SnNa2Se2 (space group Pnma)
functional: r2SCAN
atomic volume: 28 Å3/atom

ThGe2O6 (space group P-31m)
functional: r2SCAN
formation energy: -2.6 eV atom⁻¹

AlReSi (space group Fdd2)
functional: r2SCAN
atomic volume: 13 Å3/atom

WRb3O4F (space group I4/mcm)
functional: PBEsol, of the electrons alone, at long wavelengths
optical index n: 1.622
birefringence: 0.009

PdNi4Sc (space group F-43m)
functional: PBE
formation energy: -0.4 eV atom⁻¹

α-CoNaO2
functional: HSE06
computed bandgap energy: 4.1 eV

InAs system at a strain level of +1 percent
functional: VASP (mBJ)
coefficient of radiative recombination (B): 0.221 10⁻¹⁰ cm³/s
log10 of the direct electron Auger coefficient Cn: -26.99 cm⁶/s
height of the lowest side valley (X or L): 1.05 eV

−1.5%-strained GaN heterostructure with four AlN and then three GaN monolayers, a top layer of NbN and indium in plane 2 of the channel
functional: our DFT code (PBE)
remark: planes in order from the GaN
sheet electron density: 7.13 10¹²/cm²
average potential barrier height: 1.44 eV
smallest buckling amplitude among the nitride planes: 0.60 Å
depth of the 2DEG: 3.87 Å
intersubband spacing: 0.929 eV

SnCe2S5 (space group Pbam)
functional: a learned potential, on slabs that it relaxed and DFT didn't
⟨γ⟩_Wulff (MLIP-relaxed slabs, not DFT-relaxed): 0.82 J/m2
Wulff area fraction of the main facet family from slabs relaxed with a machine-learning potential but not with DFT: 23 %
flatness of the equilibrium crystal shape from slabs relaxed with a machine-learning potential rather than DFT: 1.31
elongation of the equilibrium crystal shape from slabs relaxed with a machine-learned potential rather than DFT: 1.22
equilibrium morphology sphericity (slabs optimised by ML potential, not by DFT): 0.92

AuNdO2 (space group P63/mmc)
functional: a learned potential, on slabs that it relaxed and DFT didn't
⟨γ⟩_Wulff (MLIP-relaxed slabs, not DFT-relaxed): 0.96 J/m2
Wulff area fraction of the main facet family from slabs relaxed with a machine-learning potential but not with DFT: 49 %
flatness of the equilibrium crystal shape from slabs relaxed with a machine-learning potential rather than DFT: 1
elongation of the equilibrium crystal shape from slabs relaxed with a machine-learned potential rather than DFT: 1.91
equilibrium morphology sphericity (slabs optimised by ML potential, not by DFT): 0.88

SrB4O7 (space group Pmn21)
functional: r2SCAN
formation energy: -2.8 eV atom⁻¹
experiment: formation enthalpy -3332.6 kJ/mol (orthorhombic, 298 K)

Al2Pt3Ac (space group P6/mmm)
functional: PBE
theoretical density: 12.58 g cm⁻³
energy relative to competing phases: -6 meV per atom
cohesive energy: 5.60 eV atom⁻¹
density of states at the Fermi level: 0.34 per eV per atom

LaAu (space group Pnma), (101) surface
functional: PBE
electron work function: 2.4 eV

K2SiF6 (space group R-3m)
functional: an estimate of Eu²⁺'s light (r2SCAN+U ΔSCF and a learned potential's force constants, scaled to measurement)
Eu²⁺ 5d-4f PL energy (est.): 3.61 eV

Bi2Ti4H (space group I4/mmm)
functional: r2SCAN+rVV10
atomic volume: 17 Å3/atom

Al3In2Cu5O10 (space group P-1), gap: HSE06, wavelength: 589, thickness: 500
functional: r2SCAN with independent particles and HSE06's gap
variation of the optical absorption onset with polarisation: 0.16 eV
linear absorption coefficient at a wavelength of 589 nm: 0.00 per μm
photovoltaic efficiency limit for an absorber thickness of 500 nm: 0.3 %
ε∞ (IPA): 4.51
Vd: 16.5

SnSe (dopant: Na, doping density: 10^18.9/cm³, growth: 400 °C at anion share 1)
functional: VASP (PBEsol with hybrid band edges)
remark: in holes, at the solubility limit
log10 of the doping limit in cm⁻³: 19.78

testibiopalladite (PdSbTe)
functional: r2SCAN
bulk modulus: 85 GPa

GaCuTl2S3 (space group Cm)
functional: HSE06+D3
formation energy: -0.4 eV atom⁻¹

Be4Al5B11O28 (space group P2), start: r²SCAN
functional: GW (G0W0 from r2SCAN)
computed bandgap energy: 10.6 eV

Ta3Nb2Sb4 (space group Cm)
functional: PBE
theoretical density: 10.50 g cm⁻³
energy relative to competing phases: -12 meV per atom
cohesive energy: 5.69 eV atom⁻¹
density of states at the Fermi level: 0.44 per eV per atom

Pb2TeI2 (space group P-3m1)
functional: r2SCAN+rVV10
theoretical density: 6.74 g cm⁻³
energy relative to competing phases: 8 meV per atom
cohesive energy: 2.95 eV atom⁻¹

Sr3Zn2O4Cl2 (space group I4/mmm)
functional: r2SCAN
magnetic moment: 0.0 μB/atom

YbCs2I4 (space group I4/mmm), (211) facet
functional: r2SCAN+rVV10
remark: perhaps lowered by a distortion
γ_surf: 0.2 J/m2